According to rev-vdW-DF2, the reaction BH3* → BH2* + H* on Ru(10-15) precovered with 2.4 Me-amd per nm² (1.69 nm² cell, Me-amd: N,N'-dimethylacetamidinate) (remark: this method missed its lab check on clean surfaces' barriers; the clean surface's cell may differ in width) has an energy of the transition state less that on the clean surface, both relative to the gas of 0.25 eV.
According to rev-vdW-DF2, H2O2* → OOH* + H* on Mo(110) precovered with 12.5 CO/nm² (surface cell area 1.12 nm²) (remark: this method missed its lab check on clean surfaces' barriers; the barrier may be far too high, as the path may not begin at the reactant's lowest pose; only an estimate, as no saddle converged; a reactant or product has no intact minimum; the clean surface's value is doubtful) has an energy of the transition state less that on the clean surface, both relative to the gas of 0.85 eV.
At the rev-vdW-DF2 level, the reaction Ir(Me-amd)(CO)2* → Ir(CH3NC(CH3)NCH2)(CO)2* + H* on Ir(111) precovered with 11.2 Al per nm² (1.61 nm² cell, Me-amd: N,N'-dimethylacetamidinate) (remark: this method missed its lab check on clean surfaces' barriers; the barrier may be far too high, as the path may not begin at the reactant's lowest pose; the search may have missed a lower arrangement of the layer; only an estimate, as no saddle converged; it binds differently on the clean surface) shows an energy of the transition state less that on the clean surface, both relative to the gas of 0.29 eV.
According to optB88-vdW//rev-vdW-DF2, the reaction Rh(acac)(cod)* + O* → Rh(cyclo[CCH2CH2CHCHCH2CH2CH])(acac)* + OH* on Rh(211) precovered with 7.9 O per nm² (1.78 nm² cell, acac: acetylacetonate, cod: 1,5-cyclooctadiene) (remark: the same calculation in rev-vdW-DF2 missed its lab check on clean surfaces' barriers; the barrier may be too high, as the path starts above the reactants' lowest state; the layer rearranges into a higher form than its reference, and a lower one may exist; the clean surface was searched harder than the layer; it binds differently on the clean surface; the clean surface's cell may differ in width) has an energy of the transition state less that on the clean surface, both relative to the gas of 3.35 eV.